1. reaction Ti(N(CH3)2)2Cl2* → Ti(N(CH3)2)2Cl* + Cl* on Si/Ti-terminated C54-TiSi2(131) (axes a < b < c): r2SCAN+rVV10//rev-vdW-DF2 (remark: the same calculation in rev-vdW-DF2 missed its lab check; the saddle has no imaginary mode on a rigid slab; it probably has a faster way to split) activation energy from the adsorbed reactant 0.64 eV, apparent activation barrier, referenced to the gas-phase reactant -2.91 eV